HISS gives Mg3La3PdAu2 (space group No. 157) a near-Fermi-level density of states (DOS, window half-width ≈ 0.4 eV) of 0.689 states/eV per atom.

vdW-DF2 gives Y substituting for Ca (next to 10 Ag and 8 Zn) in Ca2Ag5Zn5 (space group Pmmm) (1 in 4) a near-Fermi-level density of states (DOS, window half-width ≈ 0.4 eV) of 0.463 states/eV per atom.

HSE06 hybrid DFT predicts that a N_C center (next to 3 Ge and 1 Si) in Ge3SiC (space group No. 8) (1 in 6) has a near-Fermi-level density of states (DOS, window half-width ≈ 0.4 eV) of 0.085 states/eV per atom.

r²SCAN+SOC gives La3Ir7Pt2 (space group No. 12) a near-Fermi-level density of states (DOS, window half-width ≈ 0.4 eV) of 0.772 states/eV per atom.

DFT-LDA gives a Zr_Ta center in 2H-tantalum diselenide (space group No. 194) (12.5% Zr) (remark: doubtful: the cells may differ in a second way, such as a distortion that only some of them made, so their differences needn't come from the stated change) a near-Fermi-level density of states (DOS, window half-width ≈ 0.4 eV) of 0.599 states/eV per atom.

AM05 predicts that ScRhGaAl4 (space group P4/mmm) has a near-Fermi-level density of states (DOS, window half-width ≈ 0.4 eV) of 0.293 states/eV per atom.

rev-vdW-DF2 predicts that Pt2S3Te (space group No. 6) has a near-Fermi-level density of states (DOS, window half-width ≈ 0.4 eV) of 0.258 states/eV per atom.

r2SCAN meta-GGA gives an In_Ag center (next to 8 Ag and 4 Au) in Au2Ag3 (space group No. 139) (1 in 15) a near-Fermi-level density of states (DOS, window half-width ≈ 0.4 eV) of 0.251 states/eV per atom.